Simulation summary

Q: What does HSE06 give for rhombohedral Na3Ag3As2 in #166?
A: The atomic volume is 23.7 Å^3/atom.

Q: What does r²SCAN give for monoclinic CsHS in #11?
A: The atomic volume is 31.1 Å^3/atom.

Task: estimate the PBEsol result for tetragonal Au4Ni in #139.
Answer: atomic volume 15.6 Å^3/atom

Task: estimate the PET-OMAD-S (machine-learned potential) result for rhombohedral GaAl2B2Sb5 in #160 (R3m order with 30% unlike pairs).
Answer: atomic volume 24.2 Å^3/atom

Task: estimate the optPBE-vdW result for hexagonal Nb3GeO6 in #182 (+1.6% biaxial strain in the (0001) plane).
Answer: atomic volume 13.8 Å^3/atom

Task: estimate the vdW-DF3-opt1 result for InGa2 in I4/mmm.
Answer: atomic volume 21.0 Å^3/atom

Q: What does PBEsol give for tetragonal BeAg2GeS4 in #82?
A: The atomic volume is 19.2 Å^3/atom.

Q: What does r²SCAN give for monoclinic Sr2BiAsO2Te3 in #8?
A: The atomic volume is 27.3 Å^3/atom.

Q: What does PET-OMat-S (machine-learned potential) give for rhombohedral Fe4CoIn2 in #166 (+1.5% uniaxial strain along [0001])?
A: The atomic volume is 14.1 Å^3/atom.

Task: estimate the PET-MAD-S 1.6 (machine-learned potential) result for ilmenite CdSnO3 in R-3.
Answer: atomic volume 13.0 Å^3/atom

Task: estimate the vdW-DF3-opt1 result for tetragonal Zr2WAl2 in #127.
Answer: atomic volume 18.2 Å^3/atom

Task: estimate the r²SCAN result for tetragonal Mg4Pt3Hg in #123.
Answer: atomic volume 16.5 Å^3/atom